Computed values

[HISS] regular Si atom (as a self-trapping site) near the interface of HfO2/SiO2 on Si(001) (model 2), 1.9 Å into the amorphous SiO2 from interface 1, the upper (001) face of Si against SiO2, at a site bonded to 4 O, Fermi level at the VBM of Si (remark: one site in one model; not checked against measurements): charge-state 0 formation energy measured from the as-built neutral site = 0.00 eV
[r²SCAN] regular Zn atom (as a self-trapping site) near the interface of amorphous HfO2 on amorphous InGaZn4O7, 4.4 Å into the amorphous InGaZn4O7 from interface 2, at a site bonded to 4 O, Fermi level at the VBM of amorphous InGaZn4O7 (remark: one site in one model; not checked against measurements): charge-state 0 formation energy measured from the as-built neutral site = 0.00 eV
[HISS] regular Si atom (as a self-trapping site) near the interface of amorphous HfO2 on amorphous SiO2, 2.9 Å into the amorphous SiO2 from interface 1, at a site bonded to 4 O, Fermi level at the VBM of amorphous HfO2 (remark: one site in one model; a nearby site is lower; not converged with the cell's size; not checked against measurements): charge-state -2 formation energy measured from the as-built neutral site = 13.55 eV